Calculated properties

barium magnesium platinum oxide BaMgPt2O6 [Amm2, orthorhombic]; DFT (PBEsol); lowest optical phonon at the zone centre (negative if imaginary): 77.31 cm⁻¹
Sn2Si3Ge3 [Cm]; Hartree-Fock+SOC; calculated band gap: 5.20 eV
Sc3SeS2 [Immm, orthorhombic]; AM05; density of states within about 0.2 eV of the Fermi level: 0.527 states/eV per atom
calcium gallium nitride CaGaN [P4/nmm, tetragonal]; DFT (LDA); density of states within about 0.2 eV of the Fermi level: 0.147 states/eV per atom
Cs2La2SSe3 [P3m1, trigonal], (0001) in-plane biaxial strain of +1.5%; DFT (r2SCAN) (remark: without LO-TO splitting); highest zone-center phonon: 225 cm⁻¹
Ga2AlB2N5 [Imm2, orthorhombic], under an applied pressure of 2 GPa; rVV10; volume: 9.0 Å³ per atom
intermetallic BaAl2PtAu [I4mm, tetragonal]; hybrid DFT (HSE06); volume: 22.6 Å³ per atom
intermetallic Zr3Rh2NiGa3 [P-62m, hexagonal]; PET-OMat-S (machine-learned potential) (remark: without LO-TO splitting); highest zone-center phonon: 224 cm⁻¹
Pd3Ni3Ge2Si [P-62m, hexagonal]; DFT (LDA) (remark: doubtful: it includes the strain energy of another functional's geometry); formation energy: -0.56 eV per atom
TaAlIr3 [Cmcm]; DFT (r2SCAN); volume: 14.9 Å³ per atom
In3GaTeSeS2 [Pm, monoclinic]; DFT (PBEsol) (remark: doubtful: it relaxed to a cell whose proportions differ from the given one's by over 8%); bulk modulus: 34 GPa
intermetallic Mg3Au2Cu [Cmmm, orthorhombic]; AM05; formation energy: -0.40 eV per atom
Ca4AsSeSCl [I-4m2, tetragonal]; MACE-MPA-0 (machine-learned potential); formation energy: -1.90 eV per atom
In2BiSbS6 [Pmn21, orthorhombic], (100) in-plane biaxial strain of -0.75%; TASK; calculated band gap: 2.39 eV
In2Al5P3Bi4 [R3m, rhombohedral]; DFT (PBEsol); elastic constant C44: 19.15 GPa; Poisson's ratio (Hill average): 0.310; longitudinal speed of sound in a polycrystal: 3.842 km/s; transverse speed of sound in a polycrystal: 2.016 km/s; elastic Debye temperature: 220.8 K
Y2ZnCo3 [R-3m]; PET-OMat-S (machine-learned potential); elastic constant C44: 25.50 GPa; Poisson's ratio (Hill average): 0.367; longitudinal speed of sound in a polycrystal: 4.207 km/s; transverse speed of sound in a polycrystal: 1.931 km/s; elastic Debye temperature: 257.1 K